α-cristobalite SiO2(101) with 4.9 single silanols per nm², band of the torsion of OH bonded to Hf (one mode per cell) at the reacting site after the step O-Hf(OMe)3* + H2O → O-Hf(OH)(OMe)2* + MeOH (earlier: Hf(OMe)4 monomer binds at O-H and loses OMe as MeOH), 1.6 nm² cell; PBEsol (remark: not checked against measurements; the product may have lower forms; less sure, as it couples to atoms that were held; rough, from few k-points); sum of the two in-plane components of the infrared intensity per cell 31 km/mol